First-principles data

* α-cristobalite SiO₂(101) surface with a single-silanol density of 4.9 nm⁻², reaction O-Ta(NMe2)4* + H → O-Ta(NMe2)3* + HNMe2 (ligand's removal by a hydrogen atom; following O-H* + Ta(NMe2)5 → O-Ta(NMe2)4* + HNMe2; the grafted Ta is bonded to one O of the surface), in-plane supercell area 1.63 nm²: HSE06-D3(BJ)//r²SCAN+rVV10 (remark: not checked against measurements) transition-state energy relative to the separated reactants -0.37 eV